Computed values

a-SiO2 with a surface OH coverage of 4.1 per nm², reaction O-H* + HfCp2Me2 → O-Hf(C5H5)2Me* + CH4 (HfCp2Me2 = bis(cyclopentadienyl)dimethylhafnium) at a full inhibitor layer of acetic acid (bound by AcOH + OH* → C2H3O2* + H2O; 3.4 per nm²), 1.45 nm² surface unit cell, gas-phase pressure of 10 Pa by transition-state theory on ωB97M-V//r²SCAN+rVV10 (remark: not checked against measurements; a spectator ligand has slipped on or left its metal; one patch of a glass that a learned potential made; the slab has a lower form; with estimated vibrations) => base-10 logarithm of the per-site net rate in s⁻¹ at 150 °C, assuming no competing reactions -12.3, base-10 logarithm of the per-site net rate in s⁻¹ at 250 °C, assuming no competing reactions -10.3, base-10 logarithm of the per-site net rate in s⁻¹ at 350 °C, assuming no competing reactions -8.9